Calculated properties

crystal & symmetry & system & method & remark & result \\
\hline
BaLaIn2 & I4/mmm & - & r²SCAN & - & computed band gap 0.00 eV \\
Ba2LaTaO6 & C2/m & - & HSE06 & - & computed direct band gap 5.20 eV \\
Ti₂Mg₆SiC & P3m1 & - & r²SCAN, from the optical spectrum & - & plasma frequency of the conduction electrons 3.32 eV \\
CdNa₂F₄ & I4̄2d & - & HSE06, on the structure from r²SCAN & - & ε_∞ (HSE06) 2.17 \\
NaYC₂N₄ & R3̄m & - & PBEsol & - & volume per atom 14.2 Å3/atom \\
Th₄BaP₅ & R3̄m & - & r²SCAN, from the optical spectrum & - & plasma frequency of the conduction electrons 3.28 eV \\
SnCaLi₂S₄ & I4̄2m & - & r²SCAN, of the electrons alone, at long wavelengths & - & refractive index (RI) 2.196; birefringence magnitude 0.042 \\
Be₅Sc & P6/mmm & - & r²SCAN & - & line resistivity at 8 nm linewidth and 300 K (square cross-section, r2SCAN) 15.8 micro-ohm cm \\
ordered PbHf₀.₅Ti₀.₅O₃ & I4mm & - & r²SCAN & - & formation energy -2.64 eV atom⁻¹ \\
AlPtO₂ & R3̄m & - & r²SCAN & - & net magnetic moment μ 0.00 μB per atom \\
HgCaOBr₂ & P2₁/m & - & DD-r²SCANH with spin-orbit coupling & - & computed band gap 4.58 eV \\
ScBaTlBr₆ & P1̄ & - & r²SCAN+rVV10 & - & volume per atom 32.1 Å3/atom \\
BaSiC & P4/nmm & - & HSE06 & - & computed band gap 1.67 eV \\
SrCsAs & Pnma & - & r²SCAN+rVV10 & - & orientation-averaged dn/dp 11.62 10⁻³ per GPa; stress-optical constant C_max 18.08 per TPa; largest longitudinal-mode acousto-optic figure of merit 9.60 10⁻¹⁵ s³/kg; Brillouin figure (n⁷p²/ρv)_max 165.7 10⁻⁹ m² s/kg \\
CdPtSc & Cmcm & - & PBEsol & - & formation energy -0.82 eV atom⁻¹ \\
Hg₂AsCl & P2/m & - & r²SCAN+D4 & - & electron DOS mass 0.13 m_e; minimum interband spacing to the next-higher band over near-edge electron states 1.31 eV; electron effective mass in the lightest direction 0.05 m_e; maximum directional electron effective mass 0.27 m_e; energy of the next band above the CBM at the same k-point, relative to the CBM 1.44 eV; density of states effective mass of holes m_dh 0.80 m_e \\
Li₃PS₄ & Pna2₁ & temperature: 300 & Boltzmann equation in r²SCAN & - & average κ_L (r2SCAN, 300 K) 1.31 W/m-K; 300 K lattice thermal conductivity (LTC) in the lowest-κ direction from r2SCAN Boltzmann transport calculations 1.23 W/m-K; lattice thermal conductivity anisotropy ratio κ_max/κ_min at 300 K (BTE, r2SCAN) 1.16; mean ratio of phonon line width to phonon frequency at 300 K (DFT-BTE, r2SCAN) 5.4 %; off-diagonal fraction κ_OD/κ_L at 300 K (BTE, r2SCAN) 20 % \\
AlGa₆Cd & Pm & - & r²SCAN+rVV10 & - & formation energy 0.06 eV atom⁻¹ \\
PdFe₂Mn & Fm3̄m & - & r²SCAN & - & density ρ 8.45 g/cm³; formation energy ΔE_cp relative to the most competing phases 382 meV per atom; cohesive energy 4.06 eV atom⁻¹; electronic density of states at the Fermi level N(E_F) 0.84 per eV per atom \\
Zn₂SrSb₂ & P3̄m1 & - & r²SCAN & - & net magnetic moment μ 0.00 μB per atom \\
CsAsF4 & P21 & - & r²SCAN & without LO-TO splitting & highest Γ-point phonon frequency 650 cm^-1 \\
ZnMgGeTe₃ & P3m1 & - & r²SCAN+rVV10 & - & formation energy -0.47 eV atom⁻¹ \\
rock-salt ZrS & Fm-3m & - & LDA & - & TDDFT absorption depth at 30.4 nm 10.2 nm; TDDFT absorption depth at 58.4 nm 12.2 nm; R(30.4 nm) from TDDFT 2.55 %; R(58.4 nm) from TDDFT 21.7 %; absorption length ratio L_abs(30.4 nm)/L_abs(58.4 nm) 0.80 \\
RhCuRb₂Br₆ & I4/m & - & r²SCAN+rVV10 & - & density ρ 5.00 g/cm³; cohesive energy 3.14 eV atom⁻¹ \\